Mo3S2Se4 (Cm); rev-vdW-DF2; heat of formation: -0.80 eV atom⁻¹
Co5Pd4Ni (P3m1); WC (remark: doubtful: it includes the strain energy of another functional's geometry); heat of formation: 0.09 eV atom⁻¹
RhTi2 (I4/mmm); vdW-DF-cx (remark: doubtful: it includes the strain energy of another functional's geometry); heat of formation: -0.65 eV atom⁻¹
ordered GaP0.6As0.4 (Cm); hybrid DFT (HSE06); heat of formation: -0.49 eV atom⁻¹
Ag8Pd (I4/mmm); r2SCAN+SOC (remark: doubtful: it includes the strain energy of another functional's geometry); heat of formation: -0.04 eV atom⁻¹
ordered Mg0.2Cd0.2Zn0.6Te (Imm2); DFT (PBEsol); heat of formation: -0.47 eV atom⁻¹
Bi4Cd3Cu4Sn (P-43m); MACE-MPA-0 (machine-learned potential); heat of formation: 0.06 eV atom⁻¹
TiCu3 (P63/mmc); hybrid DFT (HSE06) (remark: doubtful: it includes the strain energy of another functional's geometry); heat of formation: 0.07 eV atom⁻¹
ordered NbW0.5Mo1.5 (Cmmm); hybrid DFT (HSE06) (remark: doubtful: it includes the strain energy of another functional's geometry); heat of formation: -0.12 eV atom⁻¹
ordered Rb2Se0.5Te0.5 (R-3m); hybrid DFT (HSE06); heat of formation: -1.13 eV atom⁻¹
Bi3Li12Sb (Imm2); SevenNet-l3i5 (machine-learned potential); heat of formation: -0.55 eV atom⁻¹
Ga5Rh6Sc (Cmmm); PET-OMat-S (machine-learned potential); heat of formation: -0.77 eV atom⁻¹
SmTl3 (Pm-3m); DFT (PBEsol); heat of formation: -0.34 eV atom⁻¹ [measured: formation enthalpy -37.91 kcal/mol (AuCu3 type, 298 K, DTA)]
ordered PdBiTe0.25Se0.75 (R3); optB88-vdW; heat of formation: -0.31 eV atom⁻¹
AgHg4Pd4 (I4/mmm); MACE-MPA-0 (machine-learned potential); heat of formation: -0.09 eV atom⁻¹
ordered Ag2Si0.5Ge0.5SeTe2 (Cm); DFT (r2SCAN); heat of formation: -0.14 eV atom⁻¹